First-principles data

HfB₂ (No. 164)
functional: PBEsol
N(E) within ~0.4 eV of EF: 0.082 states/eV per atom

Hf₂SSeTe₂ (No. 156), Va(S)⁰, supercell of 24 atoms
functional: PBE+D3(BJ)
average outward movement of the atoms coordinating the defect site: 0.053 Å
max. displacement of host atoms: 0.054 Å

Zr₂Sn₂S₅Se₃ (No. 6)
functional: PET-OMAD-S+D3(BJ) (machine-learned potential)
polycrystalline shear modulus in the Voigt-Reuss-Hill approximation: 24.73 GPa
VRH-averaged elastic modulus E: 62.43 GPa

SnSi₃ (No. 160), (112̄0) surface plane, slab thickness 10.2 Å, H-passivated
functional: HSE06
electron affinity χ: 3.35 eV

TiGeO₄ (No. 65)
functional: vdW-DF-cx
computed bandgap: 1.27 eV

WMoGe2Si2 (Amm2), neutral Ge vacancy (next to 2 Ge, 2 Mo, 3 Si and 3 W), 36-atom cell
functional: PBE
N(E) within ~0.4 eV of EF: 0.327 states/eV per atom

AgCuAl₃ (No. 156), (112̄0) surface plane, thickness t = 4.3 Å
functional: PBE
E_vac − EF: 4.39 eV

RbFeCl₃ (No. 194)
functional: LDA
total magnetic moment per atom: 0.80 μ_B/atom

Cd₂Cl₃Br (No. 156)
functional: PBE+D3(BJ)
computed bandgap: 2.88 eV

GeSi₃ (No. 156), Hᵢ⁰, 48-atom host supercell, Si-rich regime
functional: LDA
remark: doubtful: it includes the strain energy of another functional's geometry
formation energy: 1.21 eV

InGa2Al2As5 (R3m), Sn substituting for As (next to 4 Al), 1 in 20
functional: r2SCAN
remark: doubtful: the moment doesn't fit the electron count, so bands are partly filled on this k-mesh
computed widest band gap in the vicinity of the Fermi level: 0.483 eV
computed HOMO-LUMO gap: 0.000 eV

wurtzite AlP
functional: PBEsol
computed minimum direct band gap: 2.317 eV
experiment: AlP (zincblende, F-43m): smallest direct gap 3.62 eV (298 K)